compound & space group & method & formation energy [eV per atom] & lab value \\
\hline
hexagonal WO3 & P6/mmm & PBEsol & -2.19 & WO3 (P21/c): formation enthalpy = -200 kcal/mol \\